Computed values

- beta-BiCsS2(001) (space group P2_1/c), t_film = 10.8 Å: DFT-PBEsol surface energy γ 0.2 J/m²
- Ca4GeS5, (100) film, about 9 Å thick (on the ordered crystal's own axes), with Cd for the outermost Ca: TM IP 5.1 eV
- LaCO(010) (space group C2/m), t_film = 4.0 Å: DFT (LDA) (remark: doubtful: it includes the strain energy of another functional's geometry) surface energy γ 0.9 J/m²
- Ni3CuPt3Co (space group C2): DFT-HSE06 (remark: doubtful: it includes the strain energy of another functional's geometry) E_f -0.3 eV per atom
- Ga2PdRhLa (space group I-4m2), Zn atom occupying a Ga lattice site (ZnGa), 1/10 substitution: r2SCAN+SOC electronic DOS in a window of about ±0.4 eV centered on the Fermi energy 0.578 states/eV per atom
- ZnSr2Sb2 (space group Ibam), Te atom occupying a Sb lattice site (TeSb), 1/12 substitution: MACE-MPA-0 (machine-learned potential) substitution energy -0.7 eV
- NbTiC (space group R3m), neutral Ti interstitial (Ti_i), 24-atom supercell, elemental reference states: DFT-HSE06 (remark: doubtful: it includes the strain energy of another functional's geometry) ΔEf 4.7 eV
- MnCr2O8 (space group P-3), sheet, 1 layer: DFT (LDA) electron affinity (EA) 7.3 eV
- stibnite Sb2S3 (space group Pnma), W substituting for Sb (5-fold site), 1 in 16: r2SCAN+rVV10 total spin moment ms of the cell 3 μB
- Sn3AlLa4 (space group Pmm2), Ge atom occupying an Al lattice site (GeAl), 1/4 substitution: DFT-PBEsol substitution energy -0.9 eV
- PbLi2GeCl6 (space group R3), Ga atom occupying a Ge lattice site (GaGe), 1/4 substitution: DFT (LDA) total spin moment ms of the cell 0.998 μB, maximum site-projected spin moment 0.373 μB
- RuCo2Ni2 (space group C2/m), (100) surface, 3.6 Å film: DFT-r2SCAN electronic DOS in a window of about ±0.2 eV centered on the Fermi energy 1.304 states/eV per atom, spin polarisation near the Fermi level -45.89 %, maximum site-projected spin moment 1.941 μB
- Pt8Ti(100) (space group I4/mmm), t_film = 16.6 Å: DFT-PBEsol E_vac − EF 5.3 eV
- TaVP2O10 (space group P4mm): DFT-r2SCAN average volume per atom 12 Å³ per atom
- BiAu2In (space group Pm), neutral In-site vacancy (VIn), 24-atom supercell, elemental reference states: DFT-HSE06 (remark: doubtful: it includes the strain energy of another functional's geometry) ΔEf 1.0 eV
- CoNbTe2 (space group P3m1), 2D form, 2-layer stack: DFT (LDA) (remark: doubtful) E_vac − EF 5.0 eV